Pt2Co2Fe3Mn3 [P4mm]
functional: BEEF-vdW
remark: doubtful: it relaxed to a cell whose proportions differ from the given one's by over 8%
density of states within about 0.2 eV of the Fermi level: 0.799 states/eV per atom
spin polarisation near the Fermi level: -9.88 %
largest spin moment on one atom: 3.568 μB